Simulation summary

Compound & Symmetry & Case & Theory & Remark & Result & experiment \\
\hline
tetragonal Os$_2$Si$_2$Yb & I4/mmm, No. 139 & substitutional Ge impurity at the Si site (Ge$_{Si}$), 1 out of 10 & DFT (PBEsol) & - & mean density of states in a window of roughly ±0.4 eV centred on E$_F$ 0.512 states/eV per atom & - \\
orthorhombic AgNi$_5$Rh$_3$ & Fmm2, No. 42 & - & DFT-LDA & - & magnetic moment 0.6 μB per atom & - \\
Ti2TeSe6 & - & Sb substituting for Te in a sheet, 1 in 5 & hybrid DFT (HSE06) & doubtful & workfunction 5.9 eV & - \\
NbW4Mo & Amm2 & (110) surface, 7.8 Å film & DFT (r2SCAN) & - & workfunction 4.2 eV & - \\
RbIO2F2 & Pca21 & - & hybrid DFT (HSE06) & - & volume per atom 20 Å³ per atom & - \\
orthorhombic Ag$_5$CdSr$_6$Y$_3$ & Cmmm, No. 65 & short dopant–dopant distance & HSE12s & doubtful: it includes the strain energy of another functional's geometry & pair interaction energy E$_{int}$ (negative values indicate attraction) -0.011 eV & - \\
hexagonal PtSi$_3$Y$_2$ & P6/mmm, No. 191 & substitutional Co impurity at the Pt site (Co$_{Pt}$), 1 out of 4 & DFT (r2SCAN) & - & substitution energy 1.8 eV & - \\
orthorhombic ordered In$_{0.5}$Ga$_{0.5}$N & Pmc2$_1$, No. 26 & (010) slab, 11.6 Å thick & hybrid DFT (HSE06) & - & average distance from each atom to its closest neighbor 1.980 Å; film thickness measured between the outermost atomic centers 9.318 Å; min. internuclear distance 1.928 Å & - \\
orthorhombic S$_3$Sc$_2$ & Fddd, No. 70 & substitutional Li impurity at the Sc site (Li$_{Sc}$) (site 1 of 2), 1 out of 16 & DFT (r2SCAN) & doubtful: the moment doesn't fit the electron count, so bands are partly filled on this k-mesh & cell spin magnetic moment 1.312 Bohr magnetons; largest local magnetic moment (spin contribution) 0.249 Bohr magnetons & - \\
O5SeU & P21/m & nanosheet, 2 layers thick & HISS & - & theoretical E$_g$ 5.3 eV & - \\
orthorhombic BeN$_2$Si & - & (100) slab, 7.5 Å thick & DFT (PBEsol) & - & IP 5.8 eV & - \\
tetragonal BaCo$_2$Si$_2$ & I4/mmm, No. 139 & (101) slab, 11.1 Å thick & hybrid DFT (HSE06) & - & theoretical E$_g$ 0.0 eV & - \\
Sr3Ca4 & I4/mmm & neutral Sr vacancy (next to 6 Ca and 8 Sr), 35-atom cell, Ca-rich & DFT (PBEsol) & - & ΔE$_f$ 1.0 eV & - \\
ferroelectric RDP (H$_2$O$_4$PRb) & - & - & MVS & - & theoretical maximum gap around the Fermi energy 6.558 eV; theoretical energy separation between the highest filled and lowest empty states 6.558 eV & - \\
orthorhombic Mo$_2$Si$_4$TiZr & Pmm2, No. 25 & substitutional Ta impurity at the Zr site (Ta$_{Zr}$), 1 out of 4 & DFT (r2SCAN) & - & substitution energy 0.1 eV & - \\
Ga6PAs4Sb & Pm & - & B3PW91 & - & theoretical maximum gap around the Fermi energy 1.226 eV; theoretical energy separation between the highest filled and lowest empty states 1.226 eV & - \\
trigonal GaInLa$_6$Mn$_2$S$_{14}$ & P3, No. 143 & - & B1WC & not the ground state & magnetic moment 0.4 μB per atom & - \\
trigonal Ge$_9$Pd$_{25}$ & P$\bar{3}$, No. 147 & substitutional Au impurity at the Pd site (Au$_{Pd}$) (next to 3 Ge and 9 Pd), 1 out of 25 & HISS & - & mean density of states in a window of roughly ±0.4 eV centred on E$_F$ 0.306 states/eV per atom & - \\
trigonal MoSe$_8$Ta$_2$W & P3m1, No. 156 & substitutional Sb impurity at the Ta site (Sb$_{Ta}$) (site 2 of 2), 1 out of 6 & HSE06+D3(BJ) & doubtful: it includes the strain energy of another functional's geometry & substitution energy 4.5 eV & - \\
tetragonal Br$_2$Cl$_4$Cs$_2$Ir & I4/mmm, No. 139 & (100) slab, 3.7 Å thick & hybrid DFT (HSE06) & - & largest local magnetic moment (spin contribution) 0.673 Bohr magnetons & - \\
monoclinic ordered In$_{0.5}$Ga$_{0.5}$Sb & Pm, No. 6 & substitutional Si impurity at the Sb site (Si$_{Sb}$) (site 5 of 6), 1 out of 12 & hybrid DFT (HSE06) & - & theoretical maximum gap around the Fermi energy 0.272 eV; theoretical energy separation between the highest filled and lowest empty states 0.000 eV & undoped In0.5Ga0.5Sb (alloy, F-43m): band gap = 0.43 eV \\
monoclinic Cl$_6$HgPdTl$_2$ & C2/m, No. 12 & - & HSE12s & - & theoretical E$_g$ 3.2 eV & - \\
tetragonal MnPt$_6$Y & P4/mmm, No. 123 & - & PBEsol+DMFT & - & max. long-lived d moment (PM state) 4.019 Bohr magnetons; maximum instantaneous local moment of a d shell 4.115 Bohr magnetons & - \\
MgY2Te4 & C2/m & (010) surface, 6.4 Å film & hybrid DFT (HSE06) & - & theoretical direct gap E$_g$,dir 2.128 eV & - \\
tetragonal AuIn$_4$Pd & P4/mmm, No. 123 & (101) slab, 11.1 Å thick & vdW-DF3-opt2 & - & theoretical E$_g$ 0.0 eV & - \\
MoNi3 & P63/mmc & neutral Mo vacancy, 24-atom cell, Ni-rich & DFT-LDA & doubtful: it includes the strain energy of another functional's geometry & ΔE$_f$ 1.3 eV & - \\
hexagonal CaHg$_2$ & P6/mmm, No. 191 & - & r2SCAN+D3(BJ)-ATM+SOC & - & mean density of states in a window of roughly ±0.2 eV centred on E$_F$ 0.405 states/eV per atom; mean magnitude of the group velocity on the Fermi surface 6.413 10⁵ m/s & - \\
tetragonal Ge$_3$RuSr & I4mm, No. 107 & substitutional Os impurity at the Ru site (Os$_{Ru}$), 1 out of 5 & r2SCAN+SOC & - & substitution energy 0.5 eV & - \\
tetragonal Ag$_2$Cu$_3$ & I4/mmm, No. 139 & (101) slab, 8.2 Å thick & DFT-LDA & - & workfunction 4.7 eV & - \\
hexagonal GaInPd$_2$Ti$_2$ & P$\bar{6}$m2, No. 187 & neutral In vacancy (V$_{In}$), supercell size: 36 atoms & mBEEF & - & mean density of states in a window of roughly ±0.4 eV centred on E$_F$ 0.638 states/eV per atom & - \\
monoclinic Br$_4$InRbTl$_2$ & P2/m, No. 10 & neutral In vacancy (V$_{In}$), supercell size: 32 atoms & DFT (PBEsol) & - & average outward relaxation of the first-neighbor shell around the defect 0.187 Å; max. displacement of host atoms 0.409 Å & - \\
orthorhombic Cd$_4$OS$_3$ & Pmn2$_1$, No. 31 & - & hybrid DFT (HSE06) & - & formation enthalpy -0.8 eV atom⁻¹ & - \\